{"formula": "Ge (Fd-3m) with Zn on 3.12% of the Ge sites (1.4×10²¹ cm⁻³)", "case": "periodic array of neutral dopants, at the undoped r2SCAN lattice, no spin-orbit coupling, conduction band edge taken at L", "xc": "HSE06 on r2SCAN geometries", "remark": "this method missed its lab check; the band edge that is followed isn't the host's outermost in this method", "computed change in the band gap on doping (between the host-like band edges) [eV]": -0.201}
{"formula": "diamond cubic Si", "sg": "Fd-3m", "case": "Ga on Si's site next to interstitial Mn, charge +1, spin 5/2, about C3v symmetry, nucleus: Si with 4 Si at 2.35 to 2.36 Å, 4.62 Å from the atom with the most spin, mean of 3 alike", "xc": "DD-PBE0 on HSE06 geometries", "net spin on the atom (in its Voronoi cell) [electrons]": 0.009}
{"formula": "rhombohedral AlLaO3", "case": "Zn_Al center, charge-state-specific ground-state geometry", "xc": "HSE06", "remark": "rough, as the host's stress is far from linear; the supercell may bias an open shell's anisotropy; it may have changed its form; not checked against measurements", "transition level above the valence band top at a hydrostatic volume change of -1.5% (0/-1) [eV]": 0.511}
{"formula": "(0001) facet of LaF3", "case": "ligand transfer F* + SiF2Cl2 → Cl* + SiF3Cl, which hands Cl to a top La atom (originally bonded to 9 F), surface unit cell of 1.33 nm²", "xc": "r2SCAN+rVV10", "remark": "other bonds change too; the saddle covers only a later part of the step", "zero-point correction to the transition-state energy (relative to the separated reactants) [eV]": 0.03}
{"formula": "ZrSiO4", "sg": "I41/amd", "case": "Pd on Zr's site", "xc": "HSE06", "remark": "less sure for a partly filled d or f shell; the host's gap may be too narrow", "transition level above valence band (0/-1) [eV]": 1.76, "transition level below conduction band (0/-1) [eV]": 4.70, "transition level above valence band (-1/-2) [eV]": 2.84, "transition level below conduction band (-1/-2) [eV]": 3.62, "transition level above valence band (-2/-3) [eV]": 4.82, "transition level below conduction band (-2/-3) [eV]": 1.64}
{"formula": "a shorted capacitor of polar (Pca21) Hf0.5Zr0.5O2 (111) between Ir(111) electrodes", "case": "6 cation planes thick, ordered alloy, fcc Ir strained to fit the film, abrupt single-domain model, polarization counted from cubic fluorite, with 1 O removed for each outermost cation at its top interface, polarized away from the top interface", "xc": "RPBE on r2SCAN+rVV10 geometries", "remark": "the same calculation in HSE06 missed its lab check", "electron barrier (interface that the polarization points away from) [eV]": 1.46, "electron barrier (interface that the polarization points toward) [eV]": 1.96, "hole barrier (interface that the polarization points away from) [eV]": 2.67, "hole barrier (interface that the polarization points toward) [eV]": 2.17}
{"formula": "surface obtained by adding 8.9 F atoms per nm² to bare Al(110)", "case": "recoil ejection of F from the surface, outermost F coordinated to 1 Al of the surface, one run after a 8.492 eV kick straight out along the normal, lateral cell area 0.90 nm², 0 K", "xc": "r2SCAN molecular dynamics", "gain in potential energy (at 6.02 fs) [eV]": 1.67, "gain in potential energy (at 13.06 fs) [eV]": 3.60, "gain in potential energy (at 20.13 fs) [eV]": 4.86, "gain in potential energy (at 30.59 fs) [eV]": 5.99, "gain in potential energy (at 43.24 fs) [eV]": 6.59, "gain in potential energy (at 57.59 fs) [eV]": 6.60}
{"formula": "indium zinc oxide (amorphous, 2 In per 1 Zn)", "case": "In atom (neighbours O at 2.05, 2.05, 2.12, 2.16 and 2.31 Å; nearest metal Zn at 2.89 Å; 2.26 Å from the defect) at an O vacancy (charge +2; the missing O was bonded to 3 In and 1 Zn; nearest metals In at 2.3 Å, Zn at 2.4 Å, In at 2.7 Å, In at 2.8 Å and In at 3.0 Å)", "xc": "HSE06 on r2SCAN geometries", "remark": "such values missed their lab check, which had only other elements; a learned potential made the glass; includes a lasting rearrangement of the glass", "quadrupole coupling C_Q of ¹¹⁵In [MHz]": -268, "field-gradient asymmetry η": 0.53}
{"formula": "m-ZrO2 (001) slab in vacuum (P21/c, 6 cation layers)", "case": "(2×1) slab cell, clean, 2 Y-for-Zr substitution and 1 V_O per 54 Å² surface unit cell, dopants in the surface cation plane", "xc": "one-shot HSE06 on r2SCAN+rVV10 orbitals and geometries", "remark": "the same calculation in r2SCAN+rVV10 missed its lab check; the doped film is only metastable with the dopants in the middle", "segregation energy from the film's middle (negative if favorable) [eV per Y]": -0.488}
{"formula": "alpha-quartz O2Si", "case": "V_Si-C_Si, charge -3, spin 1/2, about C1 symmetry, nucleus: C with 3 O at 1.20 to 1.35 Å, part of the defect, 8.78 Å from the atom with the most spin", "xc": "DD-PBE0 on HSE06 geometries", "remark": "HSE06, which gave the structure, may spread the hole too far", "isotropic ¹³C hyperfine coupling a [MHz]": 0.00, "axial ¹³C hyperfine coupling b (A∥ = a + 2b) [MHz]": 0.07, "net spin on the atom (in its Voronoi cell) [electrons]": 0.000}
{"formula": "Hf0.5Zr0.5O2/SiO2/Si(001)", "case": "O vacancy (charge +2; 2.8 Å into the amorphous Hf0.5Zr0.5O2 from the SiO2/Hf0.5Zr0.5O2 interface nearest the channel's lower face; nearest its centre are O at 0.2 Å, Zr at 2.1 Å and Hf at 2.2 Å) in a stack", "xc": "PBEsol on HSE06 geometries", "remark": "atoms' shifts narrowly missed their lab check; one small model of the interface; atoms move off their sites; the defect has rebonded away from its first site", "initial-state O 1s binding-energy shift caused by the defect (one atom 0.2 Å from the defect's centre) [eV]": 1.02, "initial-state Zr 3d binding-energy shift caused by the defect (one atom 2.1 Å from the defect's centre) [eV]": 0.11, "initial-state Hf 4f binding-energy shift caused by the defect (one atom 2.2 Å from the defect's centre) [eV]": 0.60, "initial-state Zr 3d binding-energy shift caused by the defect (one atom 2.3 Å from the defect's centre) [eV]": 0.26, "initial-state Zr 3d binding-energy shift caused by the defect (one atom 2.4 Å from the defect's centre) [eV]": 0.24, "initial-state O 1s binding-energy shift caused by the defect (mean over 2 atoms 2.5 Å from the defect's centre) [eV]": 0.10}
{"formula": "gallium zinc oxide (amorphous, 1 Ga per 1 Zn)", "case": "O atom (of a hydroxyl; neighbours Ga at 1.89 Å (which has 4 O), Zn at 2.01 Å (4 O), Zn at 2.25 Å (4 O); H at 1.011 Å; 1.01 Å from the defect) at interstitial H (charge +1; as a hydroxyl; nearest metals Ga at 2.3 Å, Zn at 2.4 Å, Zn at 2.5 Å, Ga at 2.7 Å and Ga at 2.8 Å)", "xc": "r2SCAN with a full core hole", "remark": "such values missed their lab check; a learned potential made the glass", "shift of the onset of the O K-edge absorption (relative to the same atom without the defect) [eV]": 1.73, "shift of the centroid of the O K-edge absorption (relative to the same atom without the defect) [eV]": 1.01}